rhombohedral V3Mo2 in R-3m, rhombohedral, -0.75% uniaxial strain along [0001] / PET-OMat-S (machine-learned potential) / volume per atom 14.3 Å^3/atom
zinc-blende AlSb, -3% uniaxial strain along [111], other dimensions held / r2SCAN meta-GGA / average nearest-neighbor distance ⟨dNN⟩ 2.632 Å / minimum first-shell coordination distance d_min of Sb 2.632 Å / longest Sb bond length in the first coordination shell 2.658 Å